non-crystalline TiO₂, reaction Ti-O + H2 → Ti-H + H-O of one molecule with one Ti-O bond, bare site, one typical 1.92 Å bond, target Ti with 6 O neighbors, leaving O with 3 Ti neighbors, angles to the bond 102° and 160°; r2SCAN+rVV10 (remark: a learned potential made the glass); partial charge of the attacked titanium from Bader analysis: 2.32 e; AIM charge on the departing oxygen atom: -1.20 e
non-crystalline SrTiO₃, reaction Ti-O + H2O → Ti-OH + H-O of one molecule with one Ti-O bond, at one 1.78 Å bond picked as typical, with the attacked Ti bonded to 4 O, and the leaving O to 1 Ti and 3 Sr at angles of 99°, 108° and 133° to the bond, in the product; r2SCAN+rVV10 (remark: a learned potential made the glass; other bonds change too; the attacked bond doesn't fully break); partial charge of the attacked titanium from Bader analysis: 2.19 e; AIM charge on the departing oxygen atom: -1.38 e; q_Bader(O of the molecule): -1.36 e; q_Bader(transferred H): 0.62 e